Simulation summary

crystal & symmetry & method & remark & result \\
\hline
ScNiRuZn & F-43m & r2SCAN meta-GGA & - & Re(ε) at 633 nm -2.1; optical dielectric constant (imaginary part, 633 nm) 20 \\
La3Re2O10 & C2/m & r2SCAN meta-GGA & - & magnetic moment per atom 0.00 μB per atom \\
Ag3 La6 N1 & P2$_1$/c & r2SCAN meta-GGA & - & DOS at E$_F$ 0.86 per eV per atom \\
AgGaCr$_2$O$_8$·2H$_2$O & P$\bar{1}$ & r²SCAN shifted to the HSE06 gap & - & refractive index n (λ → ∞) 2.13; high-frequency dielectric constant 4.52; index of refraction n for 589 nm light 2.26; static electronic birefringence 0.102; birefringence (λ = 589 nm) 0.169; direct absorption edge (α = 1 μm⁻¹) 2.82 eV \\
CaSiN2 & Cmce & r2SCAN meta-GGA & - & electron effective mass 1.40 m_0 \\
Sm2CdGe2 & P4/mbm & r2SCAN meta-GGA & - & K$_0$ 77 GPa \\
In1 Mg2 Sn2 & P4/mbm & r2SCAN meta-GGA & - & Drude plasma frequency 6.31 eV; root mean square (RMS) electron velocity on the Fermi surface 10.9 ×10⁵ m/s; interconnect figure of merit ρλ 14.5 ×10⁻¹⁶ Ω m²; minimum unscreened plasma frequency 4.73 eV; highest plasma frequency ω$_p$ in any direction 8.64 eV; resistivity–mean free path product along the best axis 8.73 ×10⁻¹⁶ Ω m² \\
C14H14Cl2FeN3O3 & P-1 & r²SCAN+rVV10 shifted to the HSE06 gap & - & index of refraction at 45° to the a-axis for a wavelength of 589 nm 1.62; 589 nm refractive index along an indicatrix axis inclined at 27° to b 1.87; n(589 nm) at 24° from c 1.92 \\
Ir3 Ni1 & P$\bar{6}$m2 & r2SCAN meta-GGA & - & Ni spin moment magnitude (with SOC) 0.80 μ_B \\
Bi1 Ti1 Zn1 & I4/mmm & r2SCAN meta-GGA & - & average volume per atom 20.4 Å³ per atom \\
Ge1 Se3 V1 & P2$_1$/m & r²SCAN+rVV10 & - & average Bader volume of Ge 15.3 Å^3; average Bader volume of V 10.7 Å^3; average Bader volume of Se 27.5 Å^3 \\
Al4 Ca1 Ni1 & Cmcm & r2SCAN meta-GGA & - & ρλ along the worst axis 23.7 ×10⁻¹⁶ Ω m² \\
Na4 Pm1 Te8 Tm3 & R$\bar{3}$m & HSE06 hybrid DFT & 4f levels left out & theoretical band gap including spin-orbit coupling 1.47 eV \\
Ni3 Pd2 Pt1 & P$\bar{1}$ & r2SCAN meta-GGA & - & magnetic moment at the Pt site 0.36 μ_B \\
As1 P1 Sn1 Zn1 & R3m & r2SCAN meta-GGA & - & electron effective mass 0.08 m_0 \\
Ni2As2O7 & P1 & r²SCAN+U & - & C$_{11}$ 180 GPa; C$_{12}$ 74.2 GPa; C$_{13}$ 95.2 GPa; C$_{22}$ 198 GPa; C$_{23}$ 77.3 GPa; C$_{33}$ 231 GPa \\
Ag1 Ni1 Se2 & R$\bar{3}$m & r2SCAN meta-GGA & - & L* 77; color coordinate a* -1; b* 9; CIELAB chroma 9 \\
Au4 Ga3 Sc1 Sr2 & P$\bar{4}$m2 & r2SCAN meta-GGA & - & absolute value of the nuclear quadrupole coupling constant of scandium 12.4 MHz; highest Sc NQR frequency 2.65 MHz \\
Ni5RhIn3Sn3 & Pmm2 & r2SCAN meta-GGA & - & rhodium electric field gradient (V$_{zz}$) -5.25 ×10²¹ V/m²; η of the EFG at Rh 0.27 \\
Cd2 Cs1 F7 Na2 & I4/mmm & r2SCAN meta-GGA & - & DOS effective mass m$_d$* of the conduction band 0.49 m_0; effective density of states in the conduction band at 300 K 8.7e+18 per cm³; splitting between the lowest and second-lowest conduction bands 1.60 eV; hole effective mass 1.1 m_0; DOS effective mass m*$_{DOS}$ (holes) 3.6 m_0; VB effective density of states at 300 K 1.7e+20 per cm³ \\
Cu9 H2 O20 P4 & P$\bar{1}$ & r²SCAN+U & - & hydrogen electric field gradient (V$_{zz}$) 2.97 ×10²¹ V/m²; η of the EFG at H 0.05; absolute value of the nuclear quadrupole coupling constant of hydrogen 0.206 MHz; highest H NQR frequency 0.157 MHz \\
Sn2TeBr2 & R-3m & r²SCAN+rVV10 & - & tin electric field gradient (V$_{zz}$) 0.69 ×10²¹ V/m²; η of the EFG at Sn 0.00; tellurium electric field gradient (V$_{zz}$) 4.21 ×10²¹ V/m²; η of the EFG at Te 0.00; bromine electric field gradient (V$_{zz}$) -3.79 ×10²¹ V/m²; η of the EFG at Br 0.00 \\
Ga1 Si3 W2 & P4mm & r2SCAN meta-GGA & - & average volume per atom 13.9 Å³ per atom \\
Na3YIn2O6 & C2/m & r2SCAN meta-GGA & - & energy above the convex hull 24 meV atom⁻¹; cohesion energy 4.68 eV per atom; density ρ 5.21 g/cm^3 \\